DFT results

| Compound | Theory | Work of separation [J/m²] | Shortest distance across [Å] | Contact potential [eV] |
|---|---|---|---|---|
| Pm-3m SrHg(100) on P4/nmm PaAs2(001) | r²SCAN+rVV10 | 1.37 | 2.90 | -0.650 |